DFT results

[rMS-RPBEl] Pt2Al3 (P-3m1), -2.4% uniaxial strain along [0001]: D(E) averaged from about 0.2 eV below to about 0.2 eV above E_F = 0.183 states/eV per atom, tension-positive uniaxial stress = -7.193 GPa
[rev-vdW-DF2] PtAgIr₆ (P4/mmm): computed VBM–CBM gap = 0.00 eV
[HSE06 hybrid DFT] Ca2Pt2Hg (Immm) (remark: without LO-TO splitting): highest-frequency Γ mode without LO–TO splitting = 218 cm-1
[DFT (PBEsol)] K3NaNb4O12 (Im-3m), -3.6% biaxial strain in the (111) plane: computed VBM–CBM gap = 1.49 eV
[r2SCAN meta-GGA] In₃GaAs₂Sb₂ (Amm2), biaxial ε_∥ = +1%, (010) plane: distance from indium to the furthest atom in its first coordination sphere = 2.816 Å, lattice strain Δd/d_0 of the (010) planes = -0.627 %
[HSE06 hybrid DFT] MgCdSe2 (C2/m): computed smallest valence-to-conduction band gap at the same k-point = 1.345 eV
[DFT (PBEsol)] Ta4MoIr3 (I4/mmm): volume per atom = 16.0 Å3/atom
[HSE06 hybrid DFT] Ti₂ZnN MAX phase: elastic stiffness constant C33 = 285.9 GPa, elastic stiffness constant C44 = 94.27 GPa, VRH Poisson's ratio = 0.210, longitudinal sound velocity v_l (polycrystalline) = 7.370 km/s, transverse sound velocity v_t of the polycrystalline aggregate = 4.467 km/s, Debye temperature Θ_D from the average sound velocity = 625.2 K
[DFT (PBEsol)] In3Ga3N2As4 (P3m1): bulk modulus B_0 = 78 GPa
[PBEsol+DMFT] VGe₂ (P6₂22): maximum long-time d-shell magnetic moment in the paramagnetic phase = 0.308 μB, maximum equal-time d-shell moment = 1.909 μB, mass enhancement m*/m = 1.302
[BEEF-vdW] Mg4PdZn2 (R-3m): volume per atom = 19.4 Å3/atom
[r2SCAN meta-GGA] C6H11NO2 (Pna21): directionally averaged hole effective mass (harmonic mean) = 2.083 m_e